Computed values

Formula & Space group & Case & Theory & Result & experiment \\
\hline
ZnV$_{7}$O$_{17}$ & C2/m & - & r2SCAN+U & ρ 3.18 g/cm³; energy above the convex hull of competing phases 20 meV/atom & - \\
Sn$_{3}$Ta$_{5}$O$_{15}$ & P4bm & - & r²SCAN & ρ 7.85 g/cm³; energy above the convex hull of competing phases 126 meV/atom; cohesive energy per atom 6.57 eV/atom; total DOS at the Fermi energy 0.22 per eV per atom & - \\
LiCuO$_{2}$ & P2$_{1}$/m & - & r2SCAN+U & ρ 4.53 g/cm³; energy above the convex hull of competing phases 24 meV/atom & - \\
CoPdN & P4/mmm & - & r²SCAN & ρ 9.33 g/cm³; energy above the convex hull of competing phases 240 meV/atom; cohesive energy per atom 4.32 eV/atom; total DOS at the Fermi energy 0.67 per eV per atom & - \\
MgIn2SnN4 & I-4 & - & r2SCAN+rVV10 & ρ 6.08 g/cm³; energy above the convex hull of competing phases 18 meV/atom; cohesive energy per atom 4.04 eV/atom & - \\
Na$_{2}$Li$_{4}$Au$_{3}$Sn$_{3}$ & P3m1 & - & r2SCAN+rVV10 & ρ 7.70 g/cm³; cohesive energy per atom 3.00 eV/atom; total DOS at the Fermi energy 0.288 per eV per atom & - \\
Cu$_{2}$MgSiSe$_{3}$S & Pmn2$_{1}$ & - & r2SCAN+rVV10 & ρ 4.47 g/cm³; energy above the convex hull of competing phases 22 meV/atom; cohesive energy per atom 3.94 eV/atom & - \\
Cs$_{2}$SnSe$_{3}$ & Pnma & - & r²SCAN & ρ 4.43 g/cm³; cohesive energy per atom 3.09 eV/atom & - \\
bismuth trioxide & P23 & - & r²SCAN & ρ 8.66 g/cm³; cohesive energy per atom 3.85 eV/atom & Bi2O3 (P21/c): cohesive energy 1735.6 kJ/mol, or 3.5977 eV per atom (298 K, standard enthalpy of atomisation); Bi2O3 (α (bismite), P21/c): density 9.371 g/cm³ (X-ray) \\
CoFe$_{5}$N$_{6}$ & C2 & - & r²SCAN & ρ 5.44 g/cm³; energy above the convex hull of competing phases 56 meV/atom; cohesive energy per atom 4.81 eV/atom; total DOS at the Fermi energy 0.13 per eV per atom & - \\
Ag$_{2}$SO$_{2}$ & P2$_{1}$3 & - & r²SCAN & ρ 6.06 g/cm³; energy above the convex hull of competing phases 29 meV/atom; cohesive energy per atom 3.57 eV/atom & - \\
PaCo$_{4}$B & P6/mmm & - & r²SCAN & ρ 11.04 g/cm³; energy above the convex hull of competing phases 33 meV/atom; cohesive energy per atom 5.50 eV/atom; total DOS at the Fermi energy 0.99 per eV per atom & - \\
MgNbO3 & P-1 & no spin & r²SCAN & ρ 4.94 g/cm³; cohesive energy per atom 6.17 eV/atom & - \\
MgAlBO$_{4}$ & P2$_{1}$/m & - & r²SCAN & ρ 3.48 g/cm³; energy above the convex hull of competing phases 25 meV/atom; cohesive energy per atom 6.27 eV/atom & MgAlBO4 (sinhalite, Pnma): density 3.42 g/cm³ \\
Mn$_{15}$O$_{16}$ & Immm & - & r2SCAN+U & ρ 5.19 g/cm³; energy above the convex hull of competing phases 22 meV/atom & - \\
Ba$_{4}$Al$_{6}$O$_{12}$(O$_{2}$) & Cmc2$_{1}$ & - & r²SCAN & ρ 3.76 g/cm³; energy above the convex hull of competing phases 18 meV/atom; cohesive energy per atom 6.05 eV/atom & - \\
KNa$_{3}$Be$_{4}$Sb$_{4}$ & P$\bar{3}$m1 & - & r²SCAN & ρ 3.62 g/cm³; energy above the convex hull of competing phases 8 meV/atom; cohesive energy per atom 2.77 eV/atom & - \\
HfZrTiSi$_{4}$SbSe & Amm2 & - & r²SCAN & ρ 6.64 g/cm³; energy above the convex hull of competing phases 25 meV/atom; cohesive energy per atom 5.25 eV/atom; total DOS at the Fermi energy 0.21 per eV per atom & - \\
Mg4ZnO5 & I4/m & - & r2SCAN+rVV10 & ρ 4.33 g/cm³; energy above the convex hull of competing phases 13 meV/atom; cohesive energy per atom 5.06 eV/atom & - \\
RbSbO$_{2}$ & P3$_{1}$21 & - & r²SCAN & ρ 5.09 g/cm³; cohesive energy per atom 3.83 eV/atom & - \\
Mg3ZnO4 & I4/mmm & - & r²SCAN & ρ 4.47 g/cm³; energy above the convex hull of competing phases 22 meV/atom; cohesive energy per atom 4.86 eV/atom & - \\
Ni$_{2}$CuAl & Pmma & - & r²SCAN & ρ 7.69 g/cm³; energy above the convex hull of competing phases 2 meV/atom; cohesive energy per atom 4.58 eV/atom; total DOS at the Fermi energy 0.23 per eV per atom & - \\
La$_{4}$PtSe$_{3}$ & Cmmm & - & r2SCAN+rVV10 & ρ 7.24 g/cm³; energy above the convex hull of competing phases 22 meV/atom; cohesive energy per atom 5.86 eV/atom; total DOS at the Fermi energy 0.59 per eV per atom & - \\
La$_{3}$InO$_{6}$ & R3 & - & r²SCAN & ρ 6.44 g/cm³; cohesive energy per atom 6.27 eV/atom & - \\
Au$_{2}$Ti$_{7}$N$_{6}$ & P$\bar{3}$m1 & - & r²SCAN & ρ 8.14 g/cm³; cohesive energy per atom 6.19 eV/atom; total DOS at the Fermi energy 0.53 per eV per atom & - \\
Mg$_{7}$Zn$_{2}$As$_{2}$Te$_{6}$ & P$\bar{4}$m2 & - & r2SCAN+rVV10 & ρ 4.06 g/cm³; energy above the convex hull of competing phases 56 meV/atom; cohesive energy per atom 2.99 eV/atom & - \\
VRu$_{2}$Ir$_{2}$ & C2/c & - & r²SCAN & ρ 15.50 g/cm³; energy above the convex hull of competing phases 49 meV/atom; cohesive energy per atom 6.60 eV/atom; total DOS at the Fermi energy 0.89 per eV per atom & - \\
Sr2As7I & P21/m & - & r²SCAN & ρ 4.86 g/cm³; energy above the convex hull of competing phases 26 meV/atom; cohesive energy per atom 3.21 eV/atom & - \\
Cs$_{2}$TcO$_{3}$F$_{3}$ & R3m & - & r²SCAN & ρ 4.14 g/cm³; energy above the convex hull of competing phases -49 meV/atom; cohesive energy per atom 4.42 eV/atom & - \\
cobalt monoxide & P4/nmm & - & r2SCAN+U+rVV10 & ρ 5.62 g/cm³; energy above the convex hull of competing phases 303 meV/atom & CoO (cubic, Fm-3m): density 6.43 g/cm³ \\
K$_{3}$ScBr$_{6}$ & R$\bar{3}$ & - & r2SCAN+rVV10 & ρ 3.08 g/cm³; energy above the convex hull of competing phases 31 meV/atom; cohesive energy per atom 3.56 eV/atom & - \\
Ag$_{2}$Ga$_{2}$Te$_{3}$S & C2 & - & r2SCAN+rVV10 & ρ 5.79 g/cm³; energy above the convex hull of competing phases 20 meV/atom; cohesive energy per atom 3.24 eV/atom & - \\